Simulation summary

According to DFT (r2SCAN), the (100) surface of Cd4BeS5 in I-4 (ending in S over Cd and Cd) has a filled surface states above valence top of 1.05 eV and a tensile surface stress averaged over directions of 0.3 N/m.
At the r2SCAN+U+rVV10 level, a (101)-oriented surface of CoCs₃Br₅ in I4/mcm, No. 140 (half a layer of Br termination above Br and Cs) shows a filled surface states above valence top of 0.83 eV, an empty surface states below conduction bottom of 0.11 eV and a tensile surface stress averaged over directions of 0.1 N/m.
At the r2SCAN+U level, a (101̄1)-oriented surface of 9R-NiCsF₃ (half a layer of CsF termination above Cs) shows a filled surface states above valence top of 0.30 eV, an empty surface states below conduction bottom of 0.78 eV and a tensile surface stress averaged over directions of 0.3 N/m.
At the DFT (r2SCAN) level, a (101̄1)-oriented surface of Na₃As in P6₃/mmc, No. 194 (Na termination above 2 Na) shows a filled surface states above valence top of 0.11 eV, an empty surface states below conduction bottom of 0.11 eV and a tensile surface stress averaged over directions of 0.3 N/m.